Task: estimate the r2SCAN+rVV10 result for the reaction Si3H8(g) + H* → Si2H5* + SiH4(g) (exchange with a surface group; the molecule's Si atom gives one of its own H atoms to the leaving group, and takes the surface's) at a surface Si atom on H-covered Si(111) (1.15 nm² cell) (remark: the saddle covers only part of the step).
Answer: Si-Si distance at the transition state (a bond that the reaction forms) 3.45 Å, Si-H distance at the transition state (a bond that the reaction forms, shorter of two) 1.61 Å, Si-H distance at the transition state (a bond that the reaction forms, longer of two) 2.19 Å, Si-Si distance at the transition state (a bond that the reaction breaks) 2.80 Å, Si-H distance at the transition state (a bond that the reaction breaks, shorter of two) 1.52 Å and Si-H distance at the transition state (a bond that the reaction breaks, longer of two) 1.68 Å